First-principles data

When Ca5MgTe5S in Cm is calculated with SevenNet-l3i5 (machine-learned potential), the arithmetic mean of the Voigt and Reuss shear moduli is 19.48 GPa, the isotropic Young's modulus in the Voigt–Reuss–Hill (VRH) scheme is 49.51 GPa, the highest Γ-point phonon frequency of the simulation cell is 219.2 cm-1, the excess enthalpy over a mechanical mixture of C2/m Ca5MgS6 and C2/m Ca5MgTe6 is 23.56 meV atom⁻¹, the Poisson's ratio (Voigt–Reuss–Hill average) is 0.270 and the aggregate compressional wave velocity VP is 3.890 km s⁻¹.

We ran SevenNet-l3i5 (machine-learned potential) on La6ZnIn in I4/mmm (remark: doubtful: it relaxed to a cell whose proportions differ from the given one's by over 8%) and found that its arithmetic mean of the Voigt and Reuss shear moduli is 7.13 GPa, its isotropic Young's modulus in the Voigt–Reuss–Hill (VRH) scheme is 20.08 GPa, its single-crystal elastic constant C11 is 48.16 GPa, its single-crystal elastic constant C12 is 28.20 GPa, its single-crystal elastic constant C13 is 32.86 GPa and its single-crystal elastic constant C33 is 41.95 GPa.

When Ir4Ni5 in I4/mmm is calculated with PET-OMat-S (machine-learned potential), the arithmetic mean of the Voigt and Reuss shear moduli is 112.6 GPa, the isotropic Young's modulus in the Voigt–Reuss–Hill (VRH) scheme is 294.4 GPa, the single-crystal elastic constant C11 is 431.8 GPa, the single-crystal elastic constant C12 is 147.4 GPa, the single-crystal elastic constant C13 is 200.2 GPa and the single-crystal elastic constant C33 is 336.8 GPa.

We ran PET-OMat-S (machine-learned potential) on Ti3TaNb2Ge4 in Amm2 and found that its arithmetic mean of the Voigt and Reuss shear moduli is 81.53 GPa, its isotropic Young's modulus in the Voigt–Reuss–Hill (VRH) scheme is 208.2 GPa, its highest Γ-point phonon frequency of the simulation cell is 300.6 cm-1, its excess enthalpy over a mechanical mixture of Amm2 Ti3Ta3Ge4 and Amm2 Ti3Nb3Ge4 is 9.582 meV atom⁻¹, its Poisson's ratio (Voigt–Reuss–Hill average) is 0.277 and its aggregate compressional wave velocity VP is 5.730 km s⁻¹.

We ran PET-OMAD-S (machine-learned potential) on chalcopyrite MgSiAs2 in I-42d and found that its arithmetic mean of the Voigt and Reuss shear moduli is 23.42 GPa, its isotropic Young's modulus in the Voigt–Reuss–Hill (VRH) scheme is 62.15 GPa, its single-crystal elastic constant C11 is 89.67 GPa, its single-crystal elastic constant C12 is 44.64 GPa, its single-crystal elastic constant C13 is 52.67 GPa and its single-crystal elastic constant C33 is 64.47 GPa.

When Y3CTe in Cmcm is calculated with PET-MAD-S 1.6 (machine-learned potential), the arithmetic mean of the Voigt and Reuss shear moduli is 48.43 GPa, the isotropic Young's modulus in the Voigt–Reuss–Hill (VRH) scheme is 115.8 GPa, the Poisson's ratio (Voigt–Reuss–Hill average) is 0.196, the aggregate compressional wave velocity VP is 4.724 km s⁻¹, the S-wave velocity of the polycrystalline material is 2.905 km s⁻¹ and the Debye temperature ΘD from the average sound velocity is 333.1 K.

When Sc4IrCoNi2 in R-3m is calculated with MACE-MPA-0 (machine-learned potential), the arithmetic mean of the Voigt and Reuss shear moduli is 51.13 GPa, the isotropic Young's modulus in the Voigt–Reuss–Hill (VRH) scheme is 135.2 GPa, the single-crystal elastic constant C11 is 193.3 GPa, the single-crystal elastic constant C12 is 93.73 GPa, the single-crystal elastic constant C13 is 94.07 GPa and the single-crystal elastic constant C33 is 191.5 GPa.

When TaVN in Cm is calculated with MACE-MPA-0 (machine-learned potential), the arithmetic mean of the Voigt and Reuss shear moduli is 87.99 GPa, the isotropic Young's modulus in the Voigt–Reuss–Hill (VRH) scheme is 236.0 GPa, the highest Γ-point phonon frequency of the simulation cell is 554.2 cm-1, the Poisson's ratio (Voigt–Reuss–Hill average) is 0.341, the aggregate compressional wave velocity VP is 5.709 km s⁻¹ and the S-wave velocity of the polycrystalline material is 2.804 km s⁻¹.

We ran GGA-PBEsol on Cs4SSe in R-3m (remark: doubtful: it relaxed to a cell whose proportions differ from the given one's by over 8%) and found that its arithmetic mean of the Voigt and Reuss shear moduli is 5.71 GPa, its isotropic Young's modulus in the Voigt–Reuss–Hill (VRH) scheme is 15.18 GPa, its Poisson's ratio (Voigt–Reuss–Hill average) is 0.328, its aggregate compressional wave velocity VP is 2.386 km s⁻¹, its S-wave velocity of the polycrystalline material is 1.206 km s⁻¹ and its Debye temperature ΘD from the average sound velocity is 113.0 K.

When NbNi4 in Imma is calculated with MACE-MPA-0 (machine-learned potential), the arithmetic mean of the Voigt and Reuss shear moduli is 73.48 GPa, the isotropic Young's modulus in the Voigt–Reuss–Hill (VRH) scheme is 198.1 GPa, the Poisson's ratio (Voigt–Reuss–Hill average) is 0.348, the aggregate compressional wave velocity VP is 5.943 km s⁻¹, the S-wave velocity of the polycrystalline material is 2.868 km s⁻¹ and the Debye temperature ΘD from the average sound velocity is 417.1 K.

We ran PET-OMat-S (machine-learned potential) on Ti6BSb2 in P-62m and found that its arithmetic mean of the Voigt and Reuss shear moduli is 68.05 GPa, its isotropic Young's modulus in the Voigt–Reuss–Hill (VRH) scheme is 171.7 GPa, its single-crystal elastic constant C11 is 214.2 GPa, its single-crystal elastic constant C12 is 90.68 GPa, its single-crystal elastic constant C13 is 76.94 GPa and its single-crystal elastic constant C33 is 173.0 GPa.

We ran SevenNet-0 (machine-learned potential) on Mo4WAl in C2/m and found that its arithmetic mean of the Voigt and Reuss shear moduli is 24.40 GPa, its isotropic Young's modulus in the Voigt–Reuss–Hill (VRH) scheme is 70.60 GPa, its highest Γ-point phonon frequency of the simulation cell is 265.6 cm-1, its excess enthalpy over a mechanical mixture of C2/m Mo5Al and C2/m W5Al is -12.46 meV atom⁻¹, its Poisson's ratio (Voigt–Reuss–Hill average) is 0.447 and its aggregate compressional wave velocity VP is 4.938 km s⁻¹.

We ran GGA-PBEsol on Cd3ZnSTe2Se in Pm and found that its arithmetic mean of the Voigt and Reuss shear moduli is 15.27 GPa, its isotropic Young's modulus in the Voigt–Reuss–Hill (VRH) scheme is 41.41 GPa, its highest Γ-point phonon frequency of the simulation cell is 251.5 cm-1, its excess enthalpy over a mechanical mixture of Amm2 Cd3ZnSTe3 and Amm2 Cd3ZnSSe3 is 16.90 meV atom⁻¹, its Poisson's ratio (Voigt–Reuss–Hill average) is 0.355 and its aggregate compressional wave velocity VP is 3.497 km s⁻¹.

When Sr2VInAl2S8 in P-42m is calculated with GGA-PBEsol, the arithmetic mean of the Voigt and Reuss shear moduli is 18.10 GPa, the isotropic Young's modulus in the Voigt–Reuss–Hill (VRH) scheme is 46.71 GPa, the highest Γ-point phonon frequency of the simulation cell is 465.7 cm-1, the maximum atom-resolved spin moment is 1.714 μ_B, the excess enthalpy over a mechanical mixture of P4/nbm SrVAlS4 and P4/nbm SrInAlS4 is 5.598 meV atom⁻¹ and the Poisson's ratio (Voigt–Reuss–Hill average) is 0.290.

When Mg5Zn7Ge6O24 in P1 is calculated with rigid-ion Morse (force field), the arithmetic mean of the Voigt and Reuss shear moduli is 30.38 GPa, the isotropic Young's modulus in the Voigt–Reuss–Hill (VRH) scheme is 83.86 GPa, the highest Γ-point phonon frequency of the simulation cell is 883.3 cm-1, the excess enthalpy over a mechanical mixture of R-3 Zn2GeO4 and R-3 Mg2GeO4 is -0.290 meV atom⁻¹, the Poisson's ratio (Voigt–Reuss–Hill average) is 0.380 and the aggregate compressional wave velocity VP is 6.166 km s⁻¹.

We ran PET-OMat-S (machine-learned potential) on MnFeCoPt in P4mm and found that its arithmetic mean of the Voigt and Reuss shear moduli is 60.27 GPa, its isotropic Young's modulus in the Voigt–Reuss–Hill (VRH) scheme is 160.2 GPa, its single-crystal elastic constant C11 is 232.2 GPa, its single-crystal elastic constant C12 is 77.94 GPa, its single-crystal elastic constant C13 is 152.2 GPa and its single-crystal elastic constant C33 is 190.6 GPa.

When TaMo10 in C2/m is calculated with PET-MAD-S 1.6 (machine-learned potential), the arithmetic mean of the Voigt and Reuss shear moduli is 97.31 GPa, the isotropic Young's modulus in the Voigt–Reuss–Hill (VRH) scheme is 246.1 GPa, the Poisson's ratio (Voigt–Reuss–Hill average) is 0.264, the aggregate compressional wave velocity VP is 5.304 km s⁻¹, the S-wave velocity of the polycrystalline material is 3.003 km s⁻¹ and the Debye temperature ΘD from the average sound velocity is 394.9 K.

We ran PET-OMat-S+D3(BJ) (machine-learned potential) on Ti3Fe5RuSiGe2 in Cm and found that its arithmetic mean of the Voigt and Reuss shear moduli is 140.8 GPa, its isotropic Young's modulus in the Voigt–Reuss–Hill (VRH) scheme is 351.2 GPa, its highest Γ-point phonon frequency of the simulation cell is 387.5 cm-1, its excess enthalpy over a mechanical mixture of Imm2 Ti3Fe5RuSi3 and Imm2 Ti3Fe5RuGe3 is 2.154 meV atom⁻¹, its Poisson's ratio (Voigt–Reuss–Hill average) is 0.247 and its aggregate compressional wave velocity VP is 7.176 km s⁻¹.

We ran GGA-PBEsol on Ba4SiGe in R-3m and found that its arithmetic mean of the Voigt and Reuss shear moduli is 10.66 GPa, its isotropic Young's modulus in the Voigt–Reuss–Hill (VRH) scheme is 27.69 GPa, its single-crystal elastic constant C11 is 36.42 GPa, its single-crystal elastic constant C12 is 14.47 GPa, its single-crystal elastic constant C13 is 18.11 GPa and its single-crystal elastic constant C33 is 32.56 GPa.

We ran SevenNet-0 (machine-learned potential) on Zr3Al2O in P4_132 and found that its arithmetic mean of the Voigt and Reuss shear moduli is 53.06 GPa, its isotropic Young's modulus in the Voigt–Reuss–Hill (VRH) scheme is 142.9 GPa, its single-crystal elastic constant C11 is 220.6 GPa, its single-crystal elastic constant C12 is 122.0 GPa, its single-crystal elastic constant C44 is 55.71 GPa and its Poisson's ratio (Voigt–Reuss–Hill average) is 0.346.

We ran MACE-MPA-0 (machine-learned potential) on Ca3Ga2Ge2 in Immm and found that its arithmetic mean of the Voigt and Reuss shear moduli is 31.54 GPa, its isotropic Young's modulus in the Voigt–Reuss–Hill (VRH) scheme is 77.12 GPa, its Poisson's ratio (Voigt–Reuss–Hill average) is 0.223, its aggregate compressional wave velocity VP is 4.728 km s⁻¹, its S-wave velocity of the polycrystalline material is 2.823 km s⁻¹ and its Debye temperature ΘD from the average sound velocity is 321.3 K.

We ran PET-MAD-S 1.6 (machine-learned potential) on BaSrPt2Al3 in Cm and found that its arithmetic mean of the Voigt and Reuss shear moduli is 35.09 GPa, its isotropic Young's modulus in the Voigt–Reuss–Hill (VRH) scheme is 89.01 GPa, its highest Γ-point phonon frequency of the simulation cell is 333.0 cm-1, its excess enthalpy over a mechanical mixture of C2/m Sr2Pt2Al3 and C2/m Ba2Pt2Al3 is 13.77 meV atom⁻¹, its Poisson's ratio (Voigt–Reuss–Hill average) is 0.268 and its aggregate compressional wave velocity VP is 3.950 km s⁻¹.

We ran SevenNet-l3i5 (machine-learned potential) on LiSc2BiO6 in R3 and found that its arithmetic mean of the Voigt and Reuss shear moduli is 52.47 GPa, its isotropic Young's modulus in the Voigt–Reuss–Hill (VRH) scheme is 134.8 GPa, its single-crystal elastic constant C11 is 190.7 GPa, its single-crystal elastic constant C12 is 84.62 GPa, its single-crystal elastic constant C13 is 58.92 GPa and its single-crystal elastic constant C33 is 161.3 GPa.

When Mn3FeAu8Zn4 in Pm-3m is calculated with MACE-MPA-0 (machine-learned potential), the arithmetic mean of the Voigt and Reuss shear moduli is 21.55 GPa, the isotropic Young's modulus in the Voigt–Reuss–Hill (VRH) scheme is 61.08 GPa, the highest Γ-point phonon frequency of the simulation cell is 179.1 cm-1, the excess enthalpy over a mechanical mixture of Fm-3m MnAu2Zn and Fm-3m FeAu2Zn is -8.702 meV atom⁻¹ and the Poisson's ratio (Voigt–Reuss–Hill average) is 0.417.

When SrIrZn2 in P6_3/mmc is calculated with SevenNet-l3i5 (machine-learned potential), the arithmetic mean of the Voigt and Reuss shear moduli is 15.75 GPa, the isotropic Young's modulus in the Voigt–Reuss–Hill (VRH) scheme is 43.93 GPa, the single-crystal elastic constant C11 is 124.3 GPa, the single-crystal elastic constant C12 is 98.56 GPa, the single-crystal elastic constant C13 is 32.69 GPa and the single-crystal elastic constant C33 is 86.79 GPa.

When Na2LaSbS4 in P2/m is calculated with HSE06 hybrid DFT, the arithmetic mean of the Voigt and Reuss shear moduli is 25.78 GPa, the isotropic Young's modulus in the Voigt–Reuss–Hill (VRH) scheme is 64.53 GPa, the Poisson's ratio (Voigt–Reuss–Hill average) is 0.251, the aggregate compressional wave velocity VP is 4.562 km s⁻¹, the S-wave velocity of the polycrystalline material is 2.629 km s⁻¹ and the Debye temperature ΘD from the average sound velocity is 300.5 K.

We ran MACE-MPA-0 (machine-learned potential) on Ga5AlN5P in Cm and found that its arithmetic mean of the Voigt and Reuss shear moduli is 71.29 GPa, its isotropic Young's modulus in the Voigt–Reuss–Hill (VRH) scheme is 177.9 GPa, its Poisson's ratio (Voigt–Reuss–Hill average) is 0.248 and its calculated Vickers hardness (empirical relation) is 10.76 GPa.

We ran MACE-MPA-0 (machine-learned potential) on Co4BC in Fdd2 (remark: doubtful: it relaxed to a cell whose proportions differ from the given one's by over 8%) and found that its arithmetic mean of the Voigt and Reuss shear moduli is 53.11 GPa, its isotropic Young's modulus in the Voigt–Reuss–Hill (VRH) scheme is 146.3 GPa, its highest Γ-point phonon frequency of the simulation cell is 623.0 cm-1, its excess enthalpy over a mechanical mixture of Pnnm Co2C and Pnnm Co2B is 12.03 meV atom⁻¹, its Poisson's ratio (Voigt–Reuss–Hill average) is 0.378 and its aggregate compressional wave velocity VP is 5.928 km s⁻¹.

We ran MACE-MPA-0 (machine-learned potential) on Ta6Mo5Co in Immm and found that its arithmetic mean of the Voigt and Reuss shear moduli is 96.58 GPa, its isotropic Young's modulus in the Voigt–Reuss–Hill (VRH) scheme is 258.6 GPa, its Poisson's ratio (Voigt–Reuss–Hill average) is 0.339, its aggregate compressional wave velocity VP is 5.391 km s⁻¹, its S-wave velocity of the polycrystalline material is 2.663 km s⁻¹ and its Debye temperature ΘD from the average sound velocity is 349.6 K.

We ran MACE-MPA-0 (machine-learned potential) on NbNi2 in Cmcm and found that its arithmetic mean of the Voigt and Reuss shear moduli is 68.01 GPa, its isotropic Young's modulus in the Voigt–Reuss–Hill (VRH) scheme is 179.7 GPa, its Poisson's ratio (Voigt–Reuss–Hill average) is 0.321, its aggregate compressional wave velocity VP is 5.446 km s⁻¹, its S-wave velocity of the polycrystalline material is 2.795 km s⁻¹ and its Debye temperature ΘD from the average sound velocity is 392.7 K.

When CdZn2SSe2 in Cm is calculated with r2SCAN meta-GGA, the arithmetic mean of the Voigt and Reuss shear moduli is 25.19 GPa, the isotropic Young's modulus in the Voigt–Reuss–Hill (VRH) scheme is 66.75 GPa, the Poisson's ratio (Voigt–Reuss–Hill average) is 0.325, the aggregate compressional wave velocity VP is 4.357 km s⁻¹, the S-wave velocity of the polycrystalline material is 2.219 km s⁻¹ and the Debye temperature ΘD from the average sound velocity is 258.7 K.

When ThTlAuS3 in Cmcm is calculated with PET-OMat-S (machine-learned potential), the arithmetic mean of the Voigt and Reuss shear moduli is 11.38 GPa, the isotropic Young's modulus in the Voigt–Reuss–Hill (VRH) scheme is 29.64 GPa, the highest Γ-point phonon frequency of the simulation cell is 325.4 cm-1, the Poisson's ratio (Voigt–Reuss–Hill average) is 0.302, the aggregate compressional wave velocity VP is 2.338 km s⁻¹ and the S-wave velocity of the polycrystalline material is 1.245 km s⁻¹.